Computed values

an isolated pair of neutral Mn and Pb atoms, lowest electronic state found, positive if the Pb end is positive; scalar-relativistic r2SCAN; dipole at 1.4 Å internuclear separation: -0.82 D; dipole at 1.5 Å internuclear separation: 0.25 D; dipole at 1.6 Å internuclear separation: 0.26 D; dipole at 1.8 Å internuclear separation: -0.62 D; dipole at 2 Å internuclear separation: -1.46 D; dipole at 2.2 Å internuclear separation: -1.82 D
zinc-blende BP (space group F-43m), H on P's site; DFT (r2SCAN); net atomic charge of H from Bader analysis, defect charge state +2: -0.52 e; net atomic charge of H from Bader analysis, defect charge state +1: -0.56 e; net atomic charge of H from Bader analysis, defect charge state 0: -0.57 e; net atomic charge of H from Bader analysis, defect charge state -1: -0.57 e
Al2O3 (amorphous, 7.2 surface OH per nm²), P atom (in Cl2P; bonded to 2 Cl, and to O of the surface) of reacted PCl3 (split into Cl2P (on O) and HCl (with H from the slab, with no bond to the surface)), adsorbed at a surface density of 0.90 × 10¹⁴ per cm²; r2SCAN on r2SCAN+rVV10 geometries (remark: one small patch, and a learned potential made the glass; the surface is metastable, as it has a lower form; other products may be lower); P Bader charge (ground state): 1.80 e; Bader charge on core-ionised P, counting the hole's positive charge: 1.58 e; Bader electrons gained by the adsorbate upon core-hole creation (overestimates the charge transfer): 0.40
gas-phase reaction AlH2(SMe) → AlH + MeSH; r2SCAN-D4//PBE0-D3(BJ) (remark: not checked against measurements; the saddle lies below the separated products; the program warned about an electronic state); enthalpy of activation, ΔH‡, at T = 298 K for one step: 243.3 kJ mol⁻¹
SiO2 (amorphous, 4.1 surface OH per nm²), N atom (in a molecule with no bond to the surface; bonded to 2 H and C; accepting an H bond from O) of intact adsorbed aniline, adsorbed at a surface density of 0.69 × 10¹⁴ per cm²; r2SCAN on r2SCAN+rVV10 geometries (remark: one small patch, and a learned potential made the glass; the surface is metastable, as it has a lower form); N Bader charge (ground state): -1.27 e; Bader charge on core-ionised N, counting the hole's positive charge: -1.26 e; Bader electrons gained by the adsorbate upon core-hole creation (overestimates the charge transfer): 0.11
gaseous TeOF2⁺, doublet, cation of: difluorooxotellurium; ωB97X-D3(BJ); zero point energy (ZPE): 0.179 eV
a-In-Ga-Zn-O (In:Ga:Zn = 1:3:2) containing an H_i defect; HSE06 + transition-state theory with r2SCAN prefactors (remark: a learned potential made the glass; the activation energy is too high, to judge by measurements); σ(Ea) of the defect diffusivity across samples, q = +1, T = 100–400 °C: 0.20 eV
Si(100)-(2×1), with one H on each dimer atom, PH3 adsorbed, 1.18 nm² cell; transition-state theory on HSE06-D3(BJ)//r2SCAN+rVV10 (remark: not checked against measurements); log10 of the molecular desorption rate constant in s⁻¹ at 150 °C: 12.0; log10 of the molecular desorption rate constant in s⁻¹ at 250 °C: 12.4; log10 of the molecular desorption rate constant in s⁻¹ at 350 °C: 12.7; log10 of the molecular desorption rate constant in s⁻¹ at 450 °C: 12.9